DFT results

r²SCAN+U gives GaFeO3 [#12] a shear modulus of 73 GPa and a Young's modulus of 192 GPa.

r²SCAN+rVV10 gives CdCuLiSiSe4 [#82] a shear modulus of 19 GPa and a Young's modulus of 52 GPa.

r²SCAN+U+rVV10 predicts that Re2W5O22 [#2] has a shear modulus of 34 GPa and a Young's modulus of 80 GPa.

DFT (r2SCAN) predicts that Ga3Ni4Ge [#229] has a shear modulus of 43 GPa and a Young's modulus of 119 GPa.

DFT (r2SCAN) gives L12 Pt3Tm a shear modulus of 84 GPa and a Young's modulus of 221 GPa.

DFT (r2SCAN) predicts that Ac6AsS5 [#12] has a shear modulus of 38 GPa and a Young's modulus of 98 GPa.

DFT (r2SCAN) predicts that Sr2Ca4Bi2MgSiO6 [Cmcm] has a shear modulus of 37 GPa and a Young's modulus of 92 GPa.

r²SCAN+rVV10 gives ordered In0.5Al0.5Bi [#122] a shear modulus of 21 GPa and a Young's modulus of 54 GPa.